Computed values

V5Al2C3 (R-3m), (01-12) surface, ending in Al over V, V, C and VC
functional: r2SCAN
direction-averaged surface stress (tensile positive): 1.6 N/m

orthorhombic Mg5Pd6Si (No. 65), (001) slab, top layer half a plane of Mg, then 3 Pd
functional: r2SCAN
E_surf: 1.45 J/m²